Calculated properties

r2SCAN+rVV10 gives the etch step (*Si)SiH2F → *SiH + SiHF(g) (SiHF leaving) on Si(111) capped by a monolayer of H, one on each topmost Si (1.15 nm² surface cell) (remark: the saddle covers only part of the step; the saddle may be that of another motion) a ΔZPE‡ of -0.09 eV. r2SCAN+rVV10 gives the etch step (*O)3Si(CH3) + HF(g) → (*O)3SiF + CH4(g) (HF replacing CH3) on amorphous SiO2 with 4.1 Si-CH3 per nm² (at the Si that starts bonded to O at 1.61, O at 1.64, O at 1.66 and C at 1.84 Å, whose 1.84 Å bond breaks, 1.45 nm² cell) (remark: one patch of a glass that a learned potential made; one site of one small amorphous model) a vibrational zero-point correction to ΔE‡ with respect to the pre-reaction adsorption complex of -0.08 eV, a ΔE_ZPE of the transition state vs. separated reactants of -0.02 eV and a zero-point vibrational energy (ZPVE) correction to the pre-reaction adsorption energy of 0.07 eV. r2SCAN+rVV10 predicts that the reaction CH3* + H* → CH4(g) (recombinative desorption) at the two atoms of the upper terrace's last dimer (Ge-CH3 and Ge-H) on otherwise H-passivated Si(001)-2×1 surface with rebonded SB steps (4.73 nm² surface cell) has a zero-point energy difference between transition state and initial state of -0.10 eV and a ΔZPE of reaction (to separated products) of 0.01 eV.